{"formula": "tetragonal MnTa3", "sg": "P4/mmm, tetragonal", "case": "point defect Zr_Ta (13-fold site), 1 in 24", "xc": "r²SCAN", "substitution energy [eV]": 0.54}